Computed values

amorphous Ni3Si (a-Ni3Si), melt-quench amorphous model, starting magnetic order ferromagnetic | DFT-PBEsol (remark: one sample is partly crystalline; a learned potential made the glass) | typical distance from each Si atom to its closest Si neighbor 2.90 angstrom | typical separation between each Si atom and its closest Ni atom 2.23 angstrom | typical distance from each Ni atom to its closest Ni neighbor 2.39 angstrom